Computed values

formula & symmetry & case & functional & Eb (Fermi level at the valence band maximum, positive if bound) [eV] \\
\hline
diamond cubic Si & Fd-3m & As on Si's site next to interstitial Si & DFT-HSE06 & -0.74 \\